Simulation summary

RbYTe2 (space group P-3m1, No. 164) / SG4 / orientationally averaged effective hole mass (harmonic average) 0.311 m_e / shear modulus (VRH average) 16.24 GPa / E_Hill 41.04 GPa / C11 49.17 GPa / C12 19.22 GPa